LiCdPuO₅ [C2/c] by r2SCAN shifted to the HSE06 gap → refractive index at 589 nm in a direction 3° from the a axis 2.28, refractive index at 589 nm for light polarized along b 2.29, RI at 589 nm (close to the ab-plane normal) 2.33
AuF₂ [Cmce] by r2SCAN+rVV10 shifted to the HSE06 gap → index of refraction for a-polarized light (589 nm) 3.49, refractive index at 589 nm for light polarized along b 1.79, n (E ∥ c, λ = 589 nm) 3.12